Sn5Ge3Si4 in P3m1 was studied in HSE12s, where its calculated ε(lowest unoccupied) − ε(highest occupied) equals 0.000 eV. Within HSE06, sulfur replacing selenium (S_Se) in stannite copper cadmium tin selenide (1 of 16 replaced) is found to have a calculated ε(lowest unoccupied) − ε(highest occupied) of 0.650 eV.